Computed values

Formula	System	Theory	Remark	Result
α-cristobalite SiO2(101) with 4.9 single silanols per nm²	reaction O-Hf(OEt)3* + H2O → O-Hf(OH)(OEt)2* + EtOH (co-reactant's ligand exchange; following O-H* + Hf(OEt)4 → O-Hf(OEt)3* + EtOH; the grafted Hf is bonded to one O and one OH of the surface), 1.63 nm² cell	r2SCAN+rVV10	not checked against measurements	adsorption energy before reaction (negative if bound) -0.92 eV; E_rxn (separated products vs. separated reactants) 0.49 eV; E(separated products, best site found) − E(separated reactants) 0.10 eV; energy of the adsorbed products relative to the separated reactants, before desorption -0.72 eV; desorption energy of the volatile product 1.21 eV
low-density a-InGaZnO4 model with ρ = 5.53 g·cm⁻³	O atom (bonded to 2 In, 1 Ga and 1 Zn; 3.06 Å from the defect) at an O vacancy (charge +2; the missing O was bonded to 2 In and 1 Ga; nearest metals In at 2.1 Å, In at 2.5 Å, Ga at 2.6 Å, Ga at 3.2 Å and Zn at 3.6 Å)	DFT-r2SCAN	such values missed their lab check; a learned potential made the glass; includes a lasting rearrangement of the glass	nuclear quadrupole coupling constant C_Q of ¹⁷O -2.54 MHz; electric-field-gradient (EFG) asymmetry η 0.80
free-standing (0001) film of 10 cation layers cut from layered hexagonal (P63/mmc) ZnO	pristine surface, indexed using lattice parameters 3.4, 3.4 and 4.4 Å	one-shot HSE06 on r2SCAN+rVV10 orbitals and geometries	this method missed its lab check; the k-mesh can miss a band edge	IP (bulk VBM, average of both sides) 6.69 eV
the aqueous cleavage of the Si-O bond of Si(OSiH3)2Cl-OSiH3 (a cluster model of SiO2) by HF	3 further explicit waters, etchant at 1 mol/L, associative path	PBE0-D3(BJ)/SMD//B3LYP-D4	this method missed its lab check; the change with temperature is unreliable	base-10 logarithm of the per-bond Eyring rate in s⁻¹ at 80 °C and an etchant concentration of 1 mol L⁻¹ 2.3
an intermediate of the gas-phase ligand exchange Co(CH2CHCH2)(CO)3 + AlCl3 → CoCl(CO)3 + Al(CH2CHCH2)Cl2	singlet, with both the old and the new bonds	ωB97X-D3(BJ)	-	Co–C distance (bond broken in the reaction) 2.12 angstrom; MBO(Co–C) for the bond broken during the reaction 0.85; Al–Cl distance (bond broken in the reaction) 2.19 angstrom; MBO(Al–Cl) for the bond broken during the reaction 0.85; distance between the Co and Cl atoms that become bonded in the reaction 2.42 angstrom; Co-Cl Mayer bond order (bond formed by the reaction) 0.42
interstitial H at the coincidence interface of tetragonal MoSi2(110) with two sheets of graphene	one solute atom per 0.71 nm², matched at 4:13 surface cells, rotated by 13.9°, graphene strained by 2.1% and 1.8%	r2SCAN+rVV10	not checked against measurements; an idealized interface, with no sites tried inside the graphene	free-surface segregation energy from an interstitial site in bulk MoSi2 (negative if bound) (solute on the graphene fracture surface) 0.07 eV
substitutional F at the Ir site 3.5 Å below the Si-terminated IrSi(011) surface	axis convention b < a < c, F relaxes away from the substitutional site	RPBE on rescaled rev-vdW-DF2 geometries	the same calculation in rev-vdW-DF2 missed its lab check on pure metals	substitution energy of F for Ir (F referenced to gas-phase HF minus ½ H2, Ir to solid Ir) 2.75 eV
AlN(10-10), with one NH2 on each top Al and one H on each top N, after replacing 1.1 NH2 per nm² by Cl	0.93 nm² supercell	r2SCAN+rVV10	-	highest occupied state of the slab's upper half relative to the vacuum level -5.60 eV; lowest empty level of the top half of the slab, measured from vacuum -1.21 eV